Computed values

crystal; symmetry; method; remark; direction-averaged hole mass mh (harmonic mean) [m_0]
YIn5N6; P-3m1; r²SCAN; doubtful; 0.457